tetragonal ordered In$_{0.2}$Ga$_{0.8}$P (space group I-4m2) | hybrid DFT (HSE06) (remark: without LO-TO splitting) | ω$_{max}$(Γ) 386 cm⁻¹